Calculated properties

At the HSE06 level, MnFeF₆ [R3̄, No. 148] (remark: not the ground state) shows a net magnetic moment μ of 1.12 Bohr magnetons per atom.

At the HSE06 level, ScCu2O4 [I41/a] shows a theoretical Eg of 0.00 eV.

At the PET-OMat-S (machine-learned potential) level, Ti4NiCu3 [Pmm2] shows an enthalpy of formation of -0.20 eV atom⁻¹.

At the r²SCAN level, Sn2Ge11Si [R3m] shows an enthalpy of formation of 0.07 eV atom⁻¹.

At the HSEsol level, VAu3 [I4/mmm] (remark: not the ground state) shows a net magnetic moment μ of 0.67 Bohr magnetons per atom.

According to PBEsol, Ge₂N₂O [Cmc2₁, No. 36] (-1% uniaxial strain along [010]) has a static εr of 7.6.

According to PBEsol, W₅Mo₄ [I4/mmm, No. 139] (+4.5% uniaxial strain along [110]) has a density of states within about 0.2 eV of the Fermi energy of 0.532 states/eV per atom, an E(ε) − E(0) of 33.98 meV per atom and a uniaxial stress (tension positive) of 15.22 GPa.

According to revTPSS, Hf5TaSiC3 [P3m1] has a R(589 nm) of 54.77 %, a real part of the complex refractive index at 589 nm of 3.224, an optical extinction coefficient at a wavelength of 589 nm of 3.266, a real part of the complex refractive index at 193 nm of 1.579 and an optical extinction coefficient at a wavelength of 193 nm of 1.982.

At the PBEsol+DMFT level, LiMnAu₄Zn₂ [P4/mmm, No. 123] (on the lattice of MnFeAu4Zn2) shows a theoretical Eg of 0.00 eV.

According to r²SCAN+SOC, ZrPd₅Ga [P4/mmm, No. 123] (-2% uniaxial strain along [001]) (remark: doubtful) has an E(ε) − E(0) of 2.305 meV per atom.

At the HSE06+D3 level, C5FeO5 [C2/c] (at 2 GPa) (remark: doubtful) shows an orientationally averaged effective hole mass (harmonic average) of 5.296 mₑ.

According to rev-vdW-DF2, L12 HfPt3 [Pm-3m] has a Poisson's ratio (Hill) of 0.293, a polycrystalline longitudinal elastic wave velocity vl of 4.537 km s⁻¹, a S-wave velocity of the polycrystalline material of 2.456 km s⁻¹ and a Debye temperature ΘD from the average sound velocity of 323.0 K.

According to r²SCAN, Mg₂LaAs₂ [P3̄m1, No. 164] (+4.5% biaxial strain in the (0001) plane, other dimensions held) has a density of states within about 0.2 eV of the Fermi energy of 0.439 states/eV per atom, an E(ε) − E(0) of 41.54 meV per atom and an average in-plane stress (tensile positive) of 5.614 GPa.

According to LDA, CoPtGeSi [Pmc2₁, No. 26] (+5.4% shear strain between [001] and [100]) has a density of states within about 0.2 eV of the Fermi energy of 0.241 states/eV per atom, an E(ε) − E(0) of 14.28 meV per atom and a τ of 6.294 GPa.

According to r²SCAN+D3(BJ), C10H2F2O2S2 [C2/c] has a theoretical Eg of 1.15 eV.

According to LDA, CoPt₂In₃ [P3̄m1, No. 164] has a density of states within about 0.2 eV of the Fermi energy of 0.674 states/eV per atom, a spin polarization near EF of -40.18 % and a maximum atom-resolved spin moment of 0.881 μ_B.